According to DFT-r2SCAN, a (101) film of Sc5Cu4Al (about 13 Å thick ({510} on the underlying cubic axes), with Ag for the outermost Cu) (remark: doubtful) has a work function φ of 3.63 eV.
At the mBEEF level, Nb3N2 (0001) (R-3c, #167) (film 10.3 angstroms in thickness) shows a work function φ of 4.78 eV.
According to DFT-r2SCAN, a (110) film of Mn2Fe3Co2 (thickness ≈ 11 Å, indices referred to the ordered cell, Pt substituted for the outermost Co) (remark: doubtful) has a work function φ of 4.70 eV.
At the DFT-PBEsol level, the (110) surface of TiTaNbIr (F-43m) (6.7 Å film) shows a work function φ of 4.52 eV.
At the DFT-r2SCAN level, TiRu2Al (110) (P4/mmm, #123) (film 4.3 angstroms in thickness) shows a work function φ of 4.54 eV.
According to optPBE-vdW, Sc3PdGe3 (100) (C2/m, #12) (film 9.5 angstroms in thickness) has a work function φ of 3.86 eV.
According to DFT-PBEsol, MoIr3 (10-10) (P63/mmc, #194) (film 4.7 angstroms in thickness) has a work function φ of 5.00 eV.
At the DFT (LDA) level, a (110) film of Cu8Sb (about 11 Å thick, with manganese in place of the outermost copper) shows a work function φ of 4.16 eV.
At the SCAN+rVV10 level, TaIr4Al5 (110) (P4/mmm, #123) (film 8.3 angstroms in thickness) shows a work function φ of 5.02 eV.
At the DFT-HSE06 level, Ru4Rh3Ni (11-20) (P-6m2, #187) (film 4.0 angstroms in thickness) shows a work function φ of 4.42 eV.
According to DFT-r2SCAN, Ba2Fe2OSe2F2 (100) (I4/mmm, #139) (film 6.2 angstroms in thickness) has a work function φ of 2.92 eV.
According to DFT-r2SCAN, Sc4RhInGa2 (11-20) (R-3m, #166) (film 7.1 angstroms in thickness) has a work function φ of 4.00 eV.
According to DFT-PBEsol, a (010) film of Sc4FeGa (thickness ≈ 12 Å, indices referred to the ordered cell, Ti substituted for the outermost Sc) has a work function φ of 3.73 eV.
At the WC level, ScAu5 (10-10) (P-62m, #189) (film 4.3 angstroms in thickness) shows a work function φ of 4.89 eV.
According to r2SCAN+rVV10, W4Ni9 (10-11) (R-3m, #166) (film 11.8 angstroms in thickness) has a work function φ of 4.80 eV.
At the vdW-DF3-opt2 level, the (001) surface of CrB-type SrGe (Cmcm) (10.3 Å film) shows a work function φ of 3.18 eV.